Within HSE06-D3(BJ)//r2SCAN+rVV10, the reaction N2H4 → NHNH2* + H* (dissociative adsorption) on SiO2(0001) (α-quartz, bare, siloxane termination) (in-plane supercell area of 1.44 nm²) (remark: one edge is a state of the slab's back; the saddle covers only part of the step; the saddle may be that of another motion) is found to have a calculated thin-slab band gap including surface states at the transition state of 4.88 eV.
The etch step H2O2(g) → H2O (near the surface, with no covalent bond to it) + O (on the site's own Si and its neighbour Si), with the surface's Si-Si (the named bond) parted (the first reaction of H2O2 near the Si-Si chain bond of (*Si)(*SiH)Si(OH)2; once the site has reacted with 1 H2O) on (110)-oriented silicon in which every top surface atom carries one H atom (simulation cell of 1.25 nm²) was studied in r2SCAN+rVV10 (remark: its k-points omit Γ, so the gap may be too wide), where its calculated thin-slab bandgap (before the etch step, surface states included) equals 2.04 eV, its calculated band gap of the thin slab at the transition state, including surface states equals 1.47 eV and its calculated electronic band gap of the product-adsorbed thin slab, with surface states included equals 2.05 eV.